LAK on r2SCAN geometries gives a Ga atom (neighbours O at 1.80, 1.89 and 1.90 Å; nearest metal Zn at 2.66 Å; 1.83 Å from the defect) with the most spin in its sphere at an O vacancy with one H 3.4 Å away (charge 0; as H on metal; the missing O was bonded to 1 Ga and 3 Zn; the metals nearest to the vacant site are Zn at 1.7 Å, Ga at 1.8 Å, Zn at 2.0 Å, In at 3.2 Å and Ga at 3.5 Å) in a-InGaZnO (In:Ga:Zn = 3:2:1) (remark: a learned potential made the glass; this form is never the stable one in HSE06) a s contribution to the local spin moment in the PAW sphere of 0.089 electrons, a p-orbital spin population in the atom's PAW sphere of 0.113 electrons and a spin-up minus spin-down d occupation in the atom's PAW sphere of 0.009 electrons.

r²SCAN gives an In atom (neighbours O at 2.10, 2.13, 2.16, 2.17 and 2.47 Å; nearest metal Ga at 2.96 Å; 2.15 Å from the defect) with the most spin in its sphere at an O vacancy with one H 2.9 Å away (charge 0; as H on metal; the missing O was bonded to 3 In and 1 Ga; the metals nearest to the vacant site are In at 1.8 Å, In at 2.2 Å, Ga at 2.2 Å, In at 3.4 Å and In at 3.6 Å) in InGaZnO4 in the amorphous phase (remark: a learned potential made the glass; it may ionize in a larger cell; this form is never the stable one in HSE06) a s contribution to the local spin moment in the PAW sphere of 0.062 electrons, a p-orbital spin population in the atom's PAW sphere of 0.044 electrons and a spin-up minus spin-down d occupation in the atom's PAW sphere of 0.011 electrons.

HSE06 on r2SCAN geometries gives an O atom (neighbours In at 2.06 Å (which has 5 O), In at 2.07 Å (5 O), In at 2.14 Å (5 O); 1.8 Å from the defect) at an O vacancy with one H 3.2 Å away (charge 0; as H on metal; the missing O was bonded to 4 In; the metals nearest to the vacant site are In at 1.9 Å, In at 2.0 Å, In at 2.4 Å, In at 3.8 Å and In at 3.8 Å) in a-In-Ga-O (cation ratio In:Ga = 3:1) (remark: a learned potential made the glass; it may ionize in a larger cell; this form is never the stable one in HSE06) a s contribution to the local spin moment in the PAW sphere of 0.006 electrons and a p-orbital spin population in the atom's PAW sphere of 0.029 electrons.

HSE06 on r2SCAN geometries predicts that a Ga atom (neighbours O at 1.84, 1.90 and 1.91 Å; H at 1.62 Å; nearest metal Ga at 2.86 Å; 1.62 Å from the defect) at an O vacancy holding one H (charge 0; as H on metal; the missing O was bonded to 2 Ga and 1 Zn; nearest metals Ga at 1.7 Å, Ga at 1.9 Å, Zn at 2.0 Å, Zn at 3.1 Å and Ga at 3.3 Å) in a-Ga-Zn-O (cation ratio Ga:Zn = 2:1) (remark: a learned potential made the glass; it may ionize in a larger cell; this form is never the stable one in HSE06) has a s contribution to the local spin moment in the PAW sphere of -0.005 electrons, a p-orbital spin population in the atom's PAW sphere of 0.004 electrons and a spin-up minus spin-down d occupation in the atom's PAW sphere of 0.012 electrons.

HSE06 on r2SCAN geometries predicts that an H atom (neighbours In at 1.86 Å (which has 5 O), In at 1.90 Å (5 O); nearest O at 2.35 and 2.46 Å) at an O vacancy with one H 4.0 Å away (charge 0; as H on metal; the missing O was bonded to 3 In and 1 Ga; the metals nearest to the vacant site are In at 1.8 Å, In at 1.9 Å, In at 2.5 Å, In at 3.3 Å and In at 3.4 Å) in a-InGaZnO (In:Ga:Zn = 4:1:1) (remark: a learned potential made the glass; it may ionize in a larger cell; this form is never the stable one in HSE06) has a s contribution to the local spin moment in the PAW sphere of 0.004 electrons.

HSE06 on r2SCAN geometries gives an H atom (neighbours Zn at 1.72 Å (which has 4 O), In at 1.93 Å (3 O); nearest O at 2.43 and 2.47 Å) at an O vacancy holding one H (charge 0; as H on metal; the missing O was bonded to 2 In, 1 Ga and 1 Zn; nearest metals In at 2.0 Å, Zn at 2.2 Å, Ga at 2.4 Å, In at 2.9 Å and Ga at 3.5 Å) in amorphous In-Ga-Zn oxide (In:Ga:Zn = 2:3:1) (remark: a learned potential made the glass; it may ionize in a larger cell; this form is never the stable one in HSE06) a s contribution to the local spin moment in the PAW sphere of 0.026 electrons.

r²SCAN gives a Ga atom (neighbours O at 1.82, 1.84, 1.85 and 1.88 Å; nearest metal Zn at 2.98 Å; 4.24 Å from the defect) at an O vacancy with one H 2.7 Å away (charge 0; as H on metal; the missing O was bonded to 1 In, 1 Ga and 2 Zn; the metals nearest to the vacant site are Ga at 1.7 Å, In at 2.0 Å, Zn at 2.8 Å, Zn at 3.0 Å and Zn at 3.0 Å) in amorphous In-Ga-Zn oxide (In:Ga:Zn = 3:1:2) (remark: a learned potential made the glass; it may ionize in a larger cell; this form is never the stable one in HSE06) a s contribution to the local spin moment in the PAW sphere of 0.002 electrons, a p-orbital spin population in the atom's PAW sphere of 0.001 electrons and a spin-up minus spin-down d occupation in the atom's PAW sphere of 0.001 electrons.

LAK on r2SCAN geometries predicts that an In atom (neighbours O at 2.15, 2.17, 2.17, 2.18, 2.26 and 2.37 Å; nearest metal Zn at 2.96 Å; 7.48 Å from the defect) at an O vacancy holding one H (charge 0; as H on metal; the missing O was bonded to 2 In and 2 Zn; nearest metals In at 2.0 Å, Zn at 2.1 Å, Zn at 2.3 Å, In at 2.6 Å and Zn at 2.7 Å) in amorphous In-Zn oxide (In:Zn = 1:3) (remark: a learned potential made the glass; it may ionize in a larger cell; this form is never the stable one in HSE06) has a s contribution to the local spin moment in the PAW sphere of 0.002 electrons, a p-orbital spin population in the atom's PAW sphere of 0.000 electrons and a spin-up minus spin-down d occupation in the atom's PAW sphere of 0.000 electrons.

HSE06 on r2SCAN geometries predicts that a Ga atom (neighbours O at 1.82, 1.86 and 1.88 Å; nearest metal Ga at 2.67 Å; 2.57 Å from the defect) with the most spin in its sphere at an O vacancy holding one H (charge 0; as H on metal; the missing O was bonded to 2 Ga and 1 Zn; nearest metals Ga at 1.8 Å, Zn at 2.0 Å, Ga at 2.2 Å, Ga at 2.6 Å and Ga at 2.8 Å) in a-Ga-Zn-O (cation ratio Ga:Zn = 5:1) (remark: a learned potential made the glass; it may ionize in a larger cell; this form is never the stable one in HSE06) has a s contribution to the local spin moment in the PAW sphere of 0.092 electrons, a p-orbital spin population in the atom's PAW sphere of 0.087 electrons and a spin-up minus spin-down d occupation in the atom's PAW sphere of 0.018 electrons.

LAK on r2SCAN geometries gives an O atom (neighbours Ga at 1.91 Å (which has 4 O), Zn at 2.03 Å (4 O), Zn at 2.10 Å (4 O), Zn at 2.11 Å (4 O); 4.36 Å from the defect) at an O vacancy holding one H (charge 0; as H on metal; the missing O was bonded to 1 In and 2 Zn; nearest metals Zn at 1.6 Å, In at 2.1 Å, In at 2.5 Å, Ga at 3.0 Å and Zn at 3.0 Å) in a-InGaZnO (In:Ga:Zn = 1:1:4) (remark: a learned potential made the glass; this form is never the stable one in HSE06) a s contribution to the local spin moment in the PAW sphere of 0.005 electrons and a p-orbital spin population in the atom's PAW sphere of 0.040 electrons.

LAK on r2SCAN geometries predicts that an O atom (neighbours Zn at 1.96 Å (which has 4 O), Zn at 1.98 Å (4 O), Zn at 2.01 Å (5 O), In at 2.12 Å (4 O); 3.17 Å from the defect) at an O vacancy with one H 2.0 Å away (charge 0; as H on metal; the missing O was bonded to 2 In and 2 Zn; the metals nearest to the vacant site are Zn at 1.9 Å, In at 2.0 Å, In at 2.2 Å, Zn at 3.0 Å and Zn at 3.3 Å) in amorphous In-Zn oxide (In:Zn = 1:2) (remark: a learned potential made the glass; it may ionize in a larger cell; this form is never the stable one in HSE06) has a s contribution to the local spin moment in the PAW sphere of 0.005 electrons and a p-orbital spin population in the atom's PAW sphere of 0.050 electrons.

LAK on r2SCAN geometries gives an O atom (neighbours Ga at 1.92 Å (which has 4 O), In at 2.23 Å (4 O), In at 2.23 Å (6 O); 3.18 Å from the defect) at an O vacancy with one H 3.8 Å away (charge 0; as H on metal; the missing O was bonded to 1 In and 2 Ga; the metals nearest to the vacant site are In at 1.5 Å, Ga at 1.8 Å, Zn at 2.3 Å, Ga at 2.8 Å and Zn at 3.7 Å) in a-InGaZnO (In:Ga:Zn = 1:2:1) (remark: a learned potential made the glass; this form is never the stable one in HSE06) a s contribution to the local spin moment in the PAW sphere of 0.005 electrons and a p-orbital spin population in the atom's PAW sphere of 0.086 electrons.

HSE06 on r2SCAN geometries gives an O atom (neighbours Ga at 1.85 Å (which has 4 O), Ga at 1.89 Å (4 O), In at 2.15 Å (3 O); 3.87 Å from the defect) at an O vacancy holding one H (charge 0; as H on metal; the missing O was bonded to 3 In and 1 Ga; nearest metals Ga at 2.1 Å, In at 2.5 Å, In at 2.7 Å, In at 3.2 Å and In at 3.2 Å) in a-In-Ga-O (cation ratio In:Ga = 1:1) (remark: a learned potential made the glass; this form is never the stable one in HSE06) a s contribution to the local spin moment in the PAW sphere of 0.006 electrons and a p-orbital spin population in the atom's PAW sphere of 0.049 electrons.

LAK on r2SCAN geometries gives a Zn atom (neighbours O at 1.93, 2.04, 2.04 and 2.13 Å; nearest metal In at 2.97 Å; 3.3 Å from the defect) at an O vacancy holding one H (charge 0; as H on metal; the missing O was bonded to 1 In and 2 Ga; nearest metals Ga at 1.8 Å, Ga at 2.0 Å, In at 2.4 Å, Zn at 3.3 Å and In at 3.6 Å) in amorphous In-Ga-Zn oxide (In:Ga:Zn = 1:3:2) (remark: a learned potential made the glass; this form is never the stable one in HSE06) a s contribution to the local spin moment in the PAW sphere of 0.005 electrons, a p-orbital spin population in the atom's PAW sphere of 0.001 electrons and a spin-up minus spin-down d occupation in the atom's PAW sphere of 0.004 electrons.

r²SCAN gives an O atom (neighbours Ga at 1.88 Å (which has 4 O), Ga at 1.89 Å (4 O), Ga at 2.09 Å (4 O); 2.35 Å from the defect) at an O vacancy with one H 2.5 Å away (charge 0; as H on metal; the missing O was bonded to 3 Ga; the metals nearest to the vacant site are Ga at 1.8 Å, Ga at 1.8 Å, Ga at 2.5 Å, Ga at 3.1 Å and Ga at 3.4 Å) in Ga2O3 in the amorphous phase (remark: a learned potential made the glass; this form is never the stable one in HSE06) a s contribution to the local spin moment in the PAW sphere of 0.009 electrons and a p-orbital spin population in the atom's PAW sphere of 0.049 electrons.

LAK on r2SCAN geometries gives a Ga atom (neighbours O at 1.88, 1.90 and 1.98 Å; H at 2.16 Å; nearest metal Ga at 2.64 Å; 1.57 Å from the defect) at an O vacancy with one H 2.2 Å away (charge 0; as H on metal; the missing O was bonded to 3 Ga; the metals nearest to the vacant site are Ga at 1.6 Å, Ga at 1.7 Å, Ga at 2.4 Å, Ga at 3.7 Å and Ga at 3.7 Å) in a-InGaZnO (In:Ga:Zn = 1:4:1) (remark: a learned potential made the glass; this form is never the stable one in HSE06) a s contribution to the local spin moment in the PAW sphere of 0.086 electrons, a p-orbital spin population in the atom's PAW sphere of 0.070 electrons and a spin-up minus spin-down d occupation in the atom's PAW sphere of 0.006 electrons.

HSE06 on r2SCAN geometries predicts that a Ga atom (neighbours O at 1.81, 1.82, 1.88 and 1.90 Å; nearest metal Zn at 2.83 Å; 3.18 Å from the defect) at an O vacancy (charge +1; the missing O was bonded to 1 Ga and 3 Zn; nearest metals Ga at 1.7 Å, Zn at 2.0 Å, Zn at 2.6 Å, Zn at 2.8 Å and Ga at 3.2 Å) in a-Ga-Zn-O (cation ratio Ga:Zn = 1:5) (remark: a learned potential made the glass; this form is never the stable one in HSE06) has a s contribution to the local spin moment in the PAW sphere of -0.001 electrons, a p-orbital spin population in the atom's PAW sphere of -0.002 electrons and a spin-up minus spin-down d occupation in the atom's PAW sphere of 0.001 electrons.

r²SCAN predicts that an In atom (neighbours O at 2.09, 2.12, 2.19, 2.21, 2.26 and 2.52 Å; nearest metal Zn at 3.13 Å; 6.17 Å from the defect) at an O vacancy holding one H (charge 0; as H on metal; the missing O was bonded to 2 In and 2 Zn; nearest metals Zn at 1.8 Å, Zn at 2.1 Å, In at 2.5 Å, In at 2.8 Å and In at 3.1 Å) in amorphous In-Zn oxide (In:Zn = 2:1) (remark: a learned potential made the glass; it may ionize in a larger cell; this form is never the stable one in HSE06) has a s contribution to the local spin moment in the PAW sphere of 0.003 electrons, a p-orbital spin population in the atom's PAW sphere of 0.001 electrons and a spin-up minus spin-down d occupation in the atom's PAW sphere of 0.000 electrons.

LAK on r2SCAN geometries gives an In atom (neighbours O at 2.06, 2.13, 2.15 and 2.23 Å; H at 1.93 Å; nearest metal Zn at 3.03 Å; 1.93 Å from the defect) at an O vacancy holding one H (charge 0; as H on metal; the missing O was bonded to 2 In and 2 Zn; nearest metals In at 2.0 Å, Zn at 2.1 Å, In at 2.2 Å, Zn at 2.2 Å and Zn at 3.5 Å) in a-InGaZnO (In:Ga:Zn = 1:1:2) (remark: a learned potential made the glass; this form is never the stable one in HSE06) a s contribution to the local spin moment in the PAW sphere of 0.008 electrons, a p-orbital spin population in the atom's PAW sphere of 0.010 electrons and a spin-up minus spin-down d occupation in the atom's PAW sphere of 0.004 electrons.

LAK on r2SCAN geometries gives an O atom (neighbours Ga at 1.83 Å (which has 4 O), Ga at 1.84 Å (4 O), In at 2.16 Å (4 O); 3.11 Å from the defect) at an O vacancy holding one H (charge 0; as H on metal; the missing O was bonded to 1 In and 2 Ga; nearest metals Ga at 1.7 Å, In at 2.1 Å, Ga at 2.4 Å, In at 3.0 Å and Ga at 3.6 Å) in a-In-Ga-O (cation ratio In:Ga = 1:2) (remark: a learned potential made the glass; it may ionize in a larger cell; this form is never the stable one in HSE06) a s contribution to the local spin moment in the PAW sphere of 0.006 electrons and a p-orbital spin population in the atom's PAW sphere of 0.034 electrons.